crystal & symmetry & system & method & remark & vertical photoluminescence energy for hole capture at charge -1 [eV] & vertical absorption energy for exciting a valence band electron to the defect at charge 0 [eV] \\
\hline
monoclinic hafnium(IV) oxide & P2$_1$/c, No. 14 & O monovacancy next to substitutional N on the O site, O sites: CN = 4 to Hf, d$_{avg}$ = 2.20 Å, and CN = 4 to Hf, d$_{avg}$ = 2.20 Å, M = 1 μB (q = 0), 0 μB (q = -1), metastable at q = 0 & r2SCAN & the host also self-traps holes; such energies were too low in their lab check & 2.33 & 4.13 \\